Calculated properties

- vitreous GeSe2, reaction Se-Se + HBr → Se-Br + H-Se of one molecule with one Se-Se bond, at one 2.41 Å bond picked for a low transition state, with the attacked Se bonded to 1 Ge and 1 Se, and the leaving Se to 1 Ge and 1 Se at an angle of 86° to the bond: r2SCAN+rVV10 (remark: a learned potential made the glass) zero-point shift in the energy of the molecular precursor state at the bond (free gas and empty glass as reference) 0.03 eV, zero-point correction to ETS, with the free gas and the empty glass as reference 0.03 eV, zero-point energy correction to the reaction energy (relative to the free gas and the empty glass) 0.05 eV
- BN (space group F-43m), vacancy of B next to interstitial H, charge -2, C3v symmetry: r²SCAN hydrogen–nitrogen bond distance in the defect center 1.052 Å, H···N distance from the defect H atom to the nearest acceptor it points toward 1.953 Å, total magnetic moment (spin contribution) 0 Bohr magnetons